1. bare Si(100), with buckled dimers (p(2×2)) versus methylated amorphous SiO2 (a model of SiOCH), with 2.8 Si-CH3 and 1.4 OH per nm², initial uptake of SiCl4 with no inhibitor, precursor at 10 Pa: transition-state theory on r2SCAN+rVV10 (no better than guessing on published processes) (remark: this method missed its lab check on sticking probabilities; first steps on ideal surfaces, not a film's selectivity; one patch of a glass that a learned potential made; the slab may have a lower form; this approach missed its lab check on selectivity; uptake on bare Si may be too low) log10 of the ratio of the uptake rate on bare Si to that on SiOCH at 400 °C 5.3, log10 of the ratio of the uptake rate on bare Si to that on SiOCH at 500 °C 4.8, log10 of the ratio of the uptake rate on bare Si to that on SiOCH at 600 °C 4.4